First-principles data

r²SCAN run on single germanium vacancy near the boundary between SiO2 and (110) Si0.75Ge0.25 pseudomorphically strained to silicon, 6.5 Å into the Si0.75Ge0.25 from interface 2, at a site bonded to 1 Ge + 3 Si (remark: one site in one model; includes a wider rearrangement of the stack; the same calculation in HSE06 missed its lab check) finished: energy of the 0/-1 transition level relative to the valence-band edge of Si0.75Ge0.25 = 0.26 eV, energy of the -1/-2 transition level relative to the valence-band edge of Si0.75Ge0.25 = 0.55 eV
HSE06 run on P on Si's site near the interface of HfO2/SiO2 on Si0.75Ge0.25(001) strained to Si, 2.1 Å into the Si0.75Ge0.25 from interface 1, the upper (001) face of Si0.75Ge0.25 against SiO2 (remark: one site in one model; one charge is only metastable; includes a wider rearrangement of the stack; this method missed its lab check) finished: energy of the 0/-1 transition level relative to the valence-band edge of Si0.75Ge0.25 = 1.02 eV